First-principles data

When H_i near the interfaces of the ZrO2/SiO2/Si(001) stack (first SiO2/ZrO2 interface (no. 2), 0.7 Å into the amorphous SiO2, 1 O bonding in the +1 charge state, 2 Zr bonding in the -1 charge state) is calculated with HISS (remark: one site in one model; shallow levels aren't counted; its depth differs with its charge), the stable charge with the Fermi level at the VBM of Si is 1 e and the stable charge with the Fermi level at the CBM of Si is -1 e.